| formula | system | theory | remark | distance from a replaced site to the nearest atom of the rest of the film [Å] |
|---|---|---|---|---|
| TaV₄ | (110)-cut slab, thickness ≈ 8 Å, indexed as {321} in the underlying cubic cell, Ti substituted for the outermost V | GGA-PBE | doubtful | 2.485 |
| Si3H | sheet, with F for the outermost H | GGA-PBEsol | doubtful | 1.609 |